Computed values

| crystal | symmetry | system | method | remark | result |
|---|---|---|---|---|---|
| monoclinic ZrO2 | P21/c | interstitial O next to interstitial O, charge +1, spin 1/2, about C1 symmetry, nucleus: O with 1 O at 1.36 Å and 3 Zr at 2.20 to 2.39 Å, 1.36 Å from the atom with the most spin | DD-PBE0 on HSE06 geometries | - | isotropic hyperfine interaction with the oxygen-17 nucleus -17.3 MHz; anisotropic part b of the ¹⁷O hyperfine interaction (A∥ = a_iso + 2b) -32.3 MHz; ¹⁷O quadrupole coupling constant -15.4 MHz; Voronoi spin population of the atom 0.163 electrons |
| a-SiO2 surface, F surface density 4.1 nm⁻² | - | ligand transfer F* + Si(CH3)4 → CH3* + SiF(CH3)3, which hands CH3 to a top Si atom (originally bonded to 3 O and 1 F), 1.45 nm² surface cell | transition-state theory on rev-vdW-DF2//r2SCAN+rVV10 | r2SCAN+rVV10 missed its lab check on barriers; one patch of a glass that a learned potential made | log10 of the rate constant (s⁻¹) from the adsorbed state at 150 °C -17.7; log10 of the rate constant (s⁻¹) from the adsorbed state at 250 °C -12.0; log10 of the rate constant (s⁻¹) from the adsorbed state at 350 °C -8.2 |
| amorphous indium gallium zinc oxide with an atomic ratio of In:Ga:Zn = 2:3:1 | - | Zn atom (bonded to 5 O; to 4 O without the defect; 3.62 Å from the defect) at an O vacancy holding one H (charge +1; as H on metal; the missing O was bonded to 1 In and 2 Ga; nearest metals Ga at 1.8 Å, In at 2.2 Å, Ga at 2.9 Å, Ga at 3.4 Å and Ga at 3.6 Å) | LAK on r2SCAN geometries | such values missed their lab check; a learned potential made the glass; includes a lasting rearrangement of the glass | ⁶⁷Zn C_Q -13.4 MHz |
| magnesium monoxide | - | substitutional Hg on the Mg site, lowest formation energy configuration for each q | DFT-r2SCAN | not checked against measurements | relaxation volume at charge +1, Fermi level at the top of the valence band 11.2 Å3; relaxation volume at charge +1, Fermi level at the bottom of the conduction band 21.0 Å3 |
| isolated neutral Ga–Br atom pair | - | b = 0 trajectory on the lowest electronic state found, as a function of relative translational energy | scalar-relativistic ωB97M-V | not checked against measurements | minimum approach distance at an energy of 1000 eV 0.595 Å; minimum approach distance at an energy of 3000 eV 0.4141 Å |
| gaseous CrO⁺ | - | quartet, cation of: chromium monoxide | ωB97X-D3(BJ) | - | Hirshfeld charge q(Cr) 1.24 e; Hirshfeld charge q(O) -0.24 e; Hirshfeld spin population ρ_spin(Cr) 3.26; Hirshfeld spin population ρ_spin(O) -0.26 |
| bcc-Fe Σ25(534) STGB with tilt axis [11-2] | - | - | DFT-r2SCAN | this method missed its lab check; r2SCAN probably overstates its magnetism | interfacial energy of the grain boundary 1.151 J/m²; grain boundary expansion (excess volume per unit area) 0.20 Å |
| amorphous InGaZnO4 with 6.9 OH groups/nm² | - | C atom (bonded to H and 2 C, and to In of the surface) of intact adsorbed MgCp2, adsorption density 0.86 nm⁻² | r2SCAN on r2SCAN+rVV10 geometries | one small patch, and a learned potential made the glass; the surface is metastable, as it has a lower form; partly dissociated, with a bond stretched by over 18%; a bond of the surface opens | Bader atomic charge q(C) in the electronic ground state -0.29 e; C Bader charge (core-hole state, incl. hole charge) -1.27 e; number of electrons gained by the adsorbate on core-hole formation from Bader analysis, which overestimates the charge transfer 0.28 |